DFT results

1. AlInNbSe5 (P-1): r2SCAN+rVV10 atomic volume 24.4 Å^3/atom